| Crystal | Case | Theory | Remark | Energy of the activated complex (ref. charge-neutral passivated site alone and free H₂) [eV] |
|---|---|---|---|---|
| an N dangling bond (backed by two Si and one Al) near the interface of Si3N4 on the polar faces of Al0.25Ga0.75N | 1.2 Å into the amorphous Si3N4 from interface 1, the metal face, (0001), of Al0.25Ga0.75N against Si3N4, total charge 0, reaction: N-H + H′2 → N-H′ + HH′ | r²SCAN+rVV10 | one path at one site in one model; an end point may not be fully relaxed; more than one step, with one saddle converged; not checked against measurements | 2.32 |